{"formula": "Cl adsorbed at 11.9 nm⁻² on Ru(0001) bearing a 0.25 ML (2×2) adlayer of hcp-site O", "case": "1.01 nm² supercell", "xc": "r²SCAN+rVV10", "remark": "a rebuilt layer, which a real surface needn't reach; from a provisional projection", "mean ICOHP of the intact back bonds to O, Ru before the modification (lifted surface Ru bonded to 5 Cl of the added atoms) [eV]": -1.94, "mean ICOHP of the intact back bonds to O, Ru after the modification (lifted surface Ru bonded to 5 Cl of the added atoms) [eV]": -1.27}
{"formula": "near-interfacial H_i defect in an a-SiO2/a-InGaZnO4 stack", "case": "0.9 Å inside a-InGaZnO4 from interface 1, coordinated by 1 O (q = +1) or 2 Ga (q = -1)", "xc": "TASK", "remark": "one site in one model; one charge is only metastable; the same calculation in HSE06 missed its lab check", "transition level above valence band of amorphous InGaZnO4 (+1/0) [eV]": 4.79}